DFT results

Q: What does HSE06 hybrid DFT give for freestanding 1T-ZrS2 monolayer with one O adatom (remark: the same atoms are lower as another defect; such sites, shapes and spins missed their lab check)?
A: The net spin magnetic moment (q = -2) is 0.0 Bohr magnetons, the O–Zr bond length to the nearest neighbor (q = -2) is 1.75 angstrom, the vertical height of O above the outermost atomic layer of the monolayer, charge state -2 is 1.36 angstrom and the Bader partial charge on the O atom, cell charge -2 is -1.01 e.

Q: What does DFT (PBEsol) give for the step running along the [1-10] direction on the (110) facet of Mo (Im-3m, cubic) (unreconstructed, monatomic step, from vicinal (7 7 -2), terrace width 10.9 Å)?
A: The E_step(unrelaxed) − E_step(relaxed) per step period is 334 meV, the number of missing neighbors within 3.25 Å per step period, in excess of those of the terraces is 4, the step-edge repeat length is 4.42 angstrom and the height of the surface step is 2.21 angstrom.